First-principles data

DFT (PBEsol) gives Ag3NbSe2Te2 (Fmm2) (on the lattice of K3NbSe2Te2) (remark: doubtful) a conduction-band effective mass of 1.28 mₑ.

DFT (PBEsol) gives ordered In₀.₅Al₀.₅As (#156) (-3% biaxial strain in the (11-20) plane, other dimensions held) a frequency of the lowest Γ-point optical mode (negative values denote imaginary frequencies) of 40.24 cm-1.

hybrid DFT (HSE06) gives In2AlP2As (P3m1) (+1.6% biaxial strain in the (0001) plane) a conduction-band effective mass of 0.10 mₑ.

MACE-MPA-0 (machine-learned potential) predicts that GaCa₂NaO₄ (#121) (remark: doubtful: it relaxed to a cell whose proportions differ from the given one's by over 8%) has a B_0 of 59 GPa.